Calculated properties

formula	symmetry	system	method	remark	result
CsCl-type RuAl polycrystalline interconnect with a 1 nm dielectric liner	-	trench twice as deep as wide, 295 K, diffuse walls, grain length three times the conductor's width	r²SCAN + a Boltzmann-Landauer line model	not checked against measurements; some of the line model's inputs missed their lab checks; the grain boundaries' resistance may not be converged; a grain boundary is taken without spin, though a magnetic state lies lower; another form of a grain boundary would change it	resistance per length (12 nm wide trench) 678 Ω/μm
an isolated pair of neutral Na and Bi atoms	-	lowest electronic state found	scalar-relativistic r²SCAN	-	highest occupied orbital energy (0.6 Å apart) -4.93 eV; highest occupied orbital energy (0.7 Å apart) -5.00 eV; highest occupied orbital energy (0.8 Å apart) -5.22 eV; highest occupied orbital energy (0.9 Å apart) -6.01 eV; highest occupied orbital energy (1 Å apart) -5.42 eV; highest occupied orbital energy (1.1 Å apart) -5.00 eV
underdense amorphous InGaZnO4 of density 5.53 g/cm³	-	O atom (bonded to 1 In, 1 Ga and 1 Zn; 2.77 Å from the defect) at interstitial H (charge -1; as a hydroxyl; nearest metals Ga at 2.4 Å, In at 2.6 Å, In at 2.7 Å, Ga at 2.7 Å and Ga at 2.9 Å)	HSE06 on r²SCAN geometries	such values missed their lab check; a learned potential made the glass; metals trap two of the electrons, and in HSE06 such forms are almost never as stable as charge +1	quadrupole coupling C_Q of ¹⁷O 3.85 MHz
adsorbed CH3CH2C on Si–Ti-terminated C54-TiSi2(131) (lattice constants ordered a < b < c)	-	-	r²SCAN+rVV10//rev-vdW-DF2	the same calculation in rev-vdW-DF2 missed its lab check	formation energy (against CH4(g) and H2(g)) 1.95 eV
Cu(iPr-amd) adsorbed on Cu(111)	-	iPr-amd: N,N'-diisopropylacetamidinate	optB88-vdW//rev-vdW-DF2	the same calculation in rev-vdW-DF2 missed its lab check on binding energies	harmonic free energy of adsorption at 10 Pa (200 °C) -1.58 eV; harmonic free energy of adsorption at 10 Pa (300 °C) -1.26 eV; harmonic free energy of adsorption at 10 Pa (400 °C) -0.96 eV
titanium monosilicide (TiSi)	Pnma	(210) slab, outer planes as cut: Si2/Ti2/Ti2/Si2 at depths of 0.0/0.1/0.6/0.8 Å, axes: 6.5 × 3.6 × 5.0 Å	rev-vdW-DF2	not checked against measurements	surface energy 1.76 J/m2
dissociation of adsorbed CH3C(CH)N into adsorbed CH3C(C)N and H on the Al/Ni-terminated NiAl(110) surface	-	-	rev-vdW-DF2	this method missed its lab check	activation barrier from the adsorbed reactant 1.00 eV
the D513 Ni2Al3(11-20) / 7 atomic planes of Ta-terminated rock-salt TaN(111) / D513 Ni2Al3(11-20) junction	-	listed from the bottom up, matched at 4:16:4 surface cells, strained by up to 2.1%, close-packed rows parallel	DFT (r2SCAN)	an idealized interface	net Bader charge per area of the lower Ni2Al3 -1.1 e/nm²; net Bader charge per area of the TaN 2.2 e/nm²; net Bader charge per area of the upper Ni2Al3 -1.1 e/nm²
the gas-phase dissociation ZnCl(OCH2CF3) → ZnCl + OCH2CF3	-	-	B2GP-PLYP-D3(BJ)//ωB97X-D3(BJ)	not checked against measurements	bond dissociation energy at 0 K 3.76 eV
isolated Ag⁰–Re⁰ atom pair	-	state: lowest found, energy reference: free atoms	scalar-relativistic Hartree-Fock	not checked against measurements; lacks spin-orbit coupling, which matters here	interaction energy (1.8 Å apart) 10.29 eV; interaction energy (2 Å apart) 4.565 eV; interaction energy (2.2 Å apart) 1.848 eV; interaction energy (2.4 Å apart) 0.552 eV
tantalum disilicide (TaSi2)	P6222	off-center O on the Si site	RPBE	not checked against measurements	formation energy relative to that of O's most stable site (extreme Ta-rich limit, where a native defect costs no energy) 0.00 eV; formation energy relative to that of O's most stable site (extreme Si-rich limit, where a native defect costs no energy) 2.71 eV; formation energy relative to that of O's most stable site (chemical potentials midway between their two extremes) 0.06 eV
amorphous In-Ga-Zn oxide (In:Ga:Zn = 4:1:1)	-	O atom (bonded to 3 In and 1 Zn; 3.76 Å from the defect) at interstitial H (charge -1; as H on metal; nearest metals In at 1.9 Å, In at 2.1 Å, In at 2.9 Å, In at 3.0 Å and Zn at 3.4 Å)	HSE06 on r²SCAN geometries	such values missed their lab check; a learned potential made the glass; usually not the lowest form at this charge; the sign means little, as η is near 1	quadrupole coupling C_Q of ¹⁷O 1.71 MHz
nitrogen adatom on NH-precovered molybdenum (110) (7.1 × 10¹⁴ NH per cm²)	-	supercell area of 1.12 nm²	rev-vdW-DF2	the layer has a lower arrangement that the search missed; the search may have missed a lower arrangement of the layer	net Bader charge on the adsorbate -1.36 e; work function change on adsorption -0.04 eV; highest harmonic wavenumber of the adsorbate 662 cm-1
SiO2 on Si(001) under 1.5% biaxial tension	-	Si atom (bonded to 1 H at 1.48 Å and 3 Si at 2.35 to 2.36 Å; 1.0 Å into the Si from the interface) in a stack	PBEsol ΔSCF on HSE06 geometries	atoms' shifts narrowly missed their lab check; one small model of the interface; the frozen core made Si's shifts 12% too large in test molecules	core-level Si 2p binding-energy shift (relative to the mean line inside the Si) -0.04 eV; initial-state part of the Si 2p shift (relative to the mean line inside the Si) -0.40 eV; final-state (screening) part of the Si 2p shift (relative to the mean line inside the Si) 0.36 eV
the reaction SiCl3F* → SiCl2F* + Cl* on Si-terminated MnP-type RhSi(011) (axes b < a < c)	-	-	rev-vdW-DF2	not checked against measurements	reaction energy (each species adsorbed separately) -1.30 eV
In-Ga-Zn oxide (amorphous, 5:1:3 metal atomic ratio)	-	O atom (of those within 4 Å) whose 1s level changes most at an O vacancy (charge +2)	DFT (r2SCAN)	such values missed their lab check; a learned potential made the glass; some sites aren't minima in HSE06; some sites include a lasting rearrangement of the glass	size of the quadrupole coupling C_Q of ¹⁷O (mean over 16 sites) 3.21 MHz; size of the quadrupole coupling C_Q of ¹⁷O (lowest of 16 sites) 1.64 MHz; size of the quadrupole coupling C_Q of ¹⁷O (highest of 16 sites) 5.75 MHz; scatter (1σ) of the size of the quadrupole coupling C_Q of ¹⁷O (over 16 sites) 1.48 MHz; size of the quadrupole coupling C_Q of ¹⁷O (mean over the 3 sites where it's bonded to 2 In and 2 Zn) 2.31 MHz; size of the quadrupole coupling C_Q of ¹⁷O (mean over the 4 sites where it's bonded to 3 In and 1 Zn) 2.18 MHz
substrate-free HfO2 film with a thickness of 6 cation layers, cut parallel to the (100) plane of the polar Pca21 crystal	-	polar axis c, 1×2 cell, bare, doped with 1 Ti for Hf per 51 Å² cell, dopants in the second cation layer	LDA on r²SCAN+rVV10 geometries	the same calculation in r2SCAN+rVV10 missed its lab check; the doped film is only metastable with the dopants in the middle	segregation energy from the film's middle (negative if favorable) -0.138 eV per Ti
cation-codoped polar orthorhombic ZrO2 containing Sc (6.25% of cation sites) and Nb (6.25% of cation sites)	-	fully relaxed Zr28Sc2Nb2O64 supercell, one special quasi-random structure	DFT-LDA	not checked against measurements	mean optical permittivity 5.59
the reaction AlHCl* → AlH* + Cl* on Al/Co-terminated CoAl(110)	-	-	optB88-vdW//rev-vdW-DF2	this method puts whole depositions too far uphill	reaction energy (each species adsorbed separately) 0.59 eV
silver bismuthate (AgBiO3)	R-3	r2SCAN lattice parameters and atomic positions	HSE06 + Boltzmann transport with a constant mean free path	the same calculation in r2SCAN missed its lab check; its Fermi surface is small, so slight doping could change this greatly; this method found a gap on its coarse mesh, which may be false	ordinary weak-field Hall coefficient at 295 K (negative if electron-like) (field along a) -1920 ×10⁻¹⁰ m³/C; ordinary weak-field Hall coefficient at 295 K (negative if electron-like) (field along c) -3300 ×10⁻¹⁰ m³/C; ordinary weak-field Hall coefficient at 295 K (negative if electron-like) (averaged over directions) -2380 ×10⁻¹⁰ m³/C
gas-phase electron-impact dissociative ionization e + CuF(NH2) → Cu(NH2)⁺ + F + 2e	-	-	B2GP-PLYP-D3(BJ)//ωB97X-D3(BJ)	not checked against measurements; the double hybrid and the other functionals disagree	thermochemical threshold energy at 0 K 11.37 eV
rock-salt yttrium monosulfide	-	r2SCAN lattice parameters and atomic positions	DFT (r2SCAN)	-	product ρλ of resistivity and mean free path (constant mean free path) 10.0 ×10⁻¹⁶ Ω m²
silicon (Si)	-	Ni in an interstitial position next to a substitutional S dopant (Ni_{i}–S_{Si}), total magnetic moment 0 μB for q = +2 and 1 μB for q = +1	HISS	such values missed their lab check	relaxation energy (charge +2, from the geometry of charge +1) 0.26 eV; Huang Rhys factor (charge +2, from the geometry of charge +1) 16; effective phonon energy (charge +2, along the +2/+1 configuration coordinate) 17 meV; relaxation energy (charge +1, from the geometry of charge +2) 0.15 eV; Huang Rhys factor (charge +1, from the geometry of charge +2) 11; effective phonon energy (charge +1, along the +2/+1 configuration coordinate) 13 meV
gas-phase formation of AlF2I and AlFI2 from AlF3 and AlI3 via ligand exchange	-	-	collision-limit rate theory on PW6B95-D3(BJ)//ωB97X-D3(BJ)	not checked against measurements; no saddle was found, and the real rate may be far lower; the pair may be trapped as a complex	log10 of an upper bound on the rate constant in cm³ molecule⁻¹ s⁻¹ (100 °C, high-pressure limit) -9.7; log10 of an upper bound on the rate constant in cm³ molecule⁻¹ s⁻¹ (200 °C, high-pressure limit) -9.6; log10 of an upper bound on the rate constant in cm³ molecule⁻¹ s⁻¹ (300 °C, high-pressure limit) -9.5; log10 of an upper bound on the rate constant in cm³ molecule⁻¹ s⁻¹ (400 °C, high-pressure limit) -9.5